| Crystal | Space group | Case | Theory | Density of states within about 0.2 eV of the Fermi level [states/eV per atom] |
|---|---|---|---|---|
| Ti2Nb3CN4 | Immm | (010) surface, 8.6 Å film | PBE | 0.378 |